Computed values

- the reaction Al(Me-amd)Cl2* → AlCl2* + Me-amd* on Al/Co-terminated CoAl(110), Me-amd: N,N'-dimethylacetamidinate: harmonic transition-state theory on RPBE//rev-vdW-DF2 log10 of the forward rate constant in s⁻¹ at 200 °C 13.0, log10 of the forward rate constant in s⁻¹ at 300 °C 13.1, log10 of the forward rate constant in s⁻¹ at 400 °C 13.1, log10(k_rev/s⁻¹) at 300 °C, per site at unit coverages 10.0, log10 of the reactive sticking probability at 300 °C -8.2